DFT results

SnSi3 (space group P3m1), -1% uniaxial deformation along [0001]; TASK; calculated band-gap energy: 0.51 eV